Computed values

At the LDA on r2SCAN+rVV10 geometries level, a free-standing (111) film of 5 cation layers cut from non-polar orthorhombic (Pbcn) HfO2 (indexed on a 4.9 × 5.7 × 5.2 Å cell, at -3% biaxial strain, bare) (remark: not checked against measurements) shows a parent-crystal energy at the film's strain, referenced to the bulk monoclinic P21/c phase at zero strain of 213.4 meV per cation.